First-principles data

ordered Sn0.5Ge0.5O2 (space group Cmmm, no. 65), under uniaxial strain of +1.5% in the [001] direction by DFT-PBE → lowest optical phonon at the zone centre (negative if imaginary) 65.49 cm⁻¹